Computed values

Calculations on Na2BiOF5 (I4mm) with HSE06 yield a calculated band gap Eg of 3.8 eV.

With HISS, we obtain for MoNi2 (P6/mmm) an elastic stiffness coefficient c13 of 141.9 GPa, an elastic stiffness coefficient c33 of 569.3 GPa, an elastic stiffness coefficient c44 of 61.04 GPa, a ν (Hill average) of 0.344, a polycrystalline longitudinal sound velocity of 6.349 km/s and a polycrystalline transverse sound velocity of 3.099 km/s.

Calculations on chalcopyrite magnesium germanium diarsenide (external pressure of 4.5 GPa) with HSE06 yield a calculated band gap Eg of 1.7 eV.

With PBEsol, we obtain for Cd2SnGeP4 (I-4) a Debye temperature from elastic wave velocities of 306.1 K.

With PET-OMat-S (machine-learned potential), we obtain for Au2HgSiS2Se2 (C2) a V/N of 29 Å^3/atom.

With DD-RSH-CAM, we obtain for MgTl2SnS4 (I-42m) a calculated band gap Eg of 1.7 eV.

With HSE06, we obtain for Ga4AlSb4As (I-4m2) a calculated lowest direct band-gap energy E_dir of 0.866 eV, a mh* (harmonic average over directions) of 0.111 m₀, a Hill shear modulus of 36.16 GPa, an E_Hill of 89.49 GPa, an elastic stiffness coefficient c11 of 111.3 GPa and an elastic stiffness coefficient c12 of 19.66 GPa.

Calculations on VMo5 (Cmmm) with PBEsol yield a λep of 0.291 and an electron mean free path at room temperature of 15.13 nm.